According to PBEsol, orthorhombic Mo₂SiGe in #65 has a heat of formation of 0.01 eV per atom.

At the vdW-DF2 level, orthorhombic Sb₃GaN₂As₂ in #38 shows a heat of formation of 0.41 eV per atom.

At the SOGGA level, ScAgIn in Amm2 shows a heat of formation of -0.38 eV per atom.

According to PET-OMAD-S (machine-learned potential), orthorhombic In₂Al₂N₃P in #25 has a heat of formation of -0.49 eV per atom.

According to vdW-DF3-opt1, Na2CdGeS4 in I-42m has a heat of formation of -0.88 eV per atom.

According to RPA@r2SCAN, cubic Ni₃AuIn₄ in #229 has a heat of formation of -0.08 eV per atom.

At the BEEF-vdW level, tetragonal Li₂ZnSnTe₄ in #121 shows a heat of formation of -0.58 eV per atom.

According to HSE06, Ca2IrCdC in P4/mmm has a heat of formation of -0.33 eV per atom.

According to LDA, CaPb4S5 in Immm (remark: doubtful: it includes the strain energy of another functional's geometry) has a heat of formation of -0.94 eV per atom.

At the RPA@r2SCAN level, trigonal Hf₂N₂Se in #164 shows a heat of formation of -1.76 eV per atom.

At the OFR2 level, orthorhombic HfNbCN in #51 shows a heat of formation of -1.17 eV per atom.

According to PBEsol, triclinic Hg₂SnGeAs₃P in #1 has a heat of formation of 0.02 eV per atom.

According to r²SCAN, orthorhombic Ta₂Nb₂CN₃ in #25 has a heat of formation of -1.09 eV per atom.

At the PET-MAD-S 1.6 (machine-learned potential) level, rhombohedral Cd₅S₂Se₂Te in #160 shows a heat of formation of -0.62 eV per atom.

According to r²SCAN, trigonal Ca₂ZnF₆ in #164 has a heat of formation of -3.55 eV per atom.

At the rVV10 level, chalcopyrite CuAlSe2 in I-42d shows a heat of formation of -0.62 eV per atom.

At the SCAN level, triclinic MgHgSn₂As₃P in #1 (remark: doubtful: it includes the strain energy of another functional's geometry) shows a heat of formation of -0.18 eV per atom.

At the MS0 level, monoclinic Zr₂RhGe in #11 shows a heat of formation of -0.88 eV per atom.

According to MACE-MPA-0 (machine-learned potential), rhombohedral Ca₂LaNbO₆ in #146 has a heat of formation of -3.19 eV per atom.

At the PBEsol level, tetragonal SrAlN in #129 shows a heat of formation of -0.71 eV per atom.

According to MACE-MPA-0 (machine-learned potential), tetragonal Y₂SiS in #141 has a heat of formation of -1.43 eV per atom.

At the HSE06 level, rhombohedral Cd₄HgSSe₄ in #160 shows a heat of formation of -0.68 eV per atom.

At the LDA level, Pb2Sn2SeS2Te in Cm (remark: doubtful: it includes the strain energy of another functional's geometry) shows a heat of formation of -0.44 eV per atom.

At the PET-MAD-S 1.6 (machine-learned potential) level, ZnAl2Te4 in Fd-3m shows a heat of formation of -0.52 eV per atom.